Simulation summary

- methyl-functionalized amorphous SiO2 (model of SiOCH) with 2.8 Si-CH3/nm² and 1.4 OH/nm², RuO4 adsorbed, slab cell with a surface area of 1.45 nm²: ωB97M-V//r²SCAN+rVV10 (remark: not checked against measurements; a lower, reacted state exists; one patch of a glass that a learned potential made; the slab may have a lower form) molecular adsorption energy (negative if bound) -0.58 eV
- InGaZnO4 quenched into the amorphous state at 270 K ps⁻¹, O atom (bonded to 1 In and 3 Zn; 2.84 Å from the defect) at an O vacancy holding one H (charge +1; as H on metal; the missing O was bonded to 1 In, 1 Ga and 2 Zn; nearest metals Zn at 1.6 Å, In at 2.2 Å, Zn at 2.6 Å, Ga at 3.1 Å and In at 3.4 Å): HSE06 on r²SCAN geometries (remark: such values missed their lab check; a learned potential made the glass; includes a lasting rearrangement of the glass) quadrupole coupling C_Q of ¹⁷O 2.38 MHz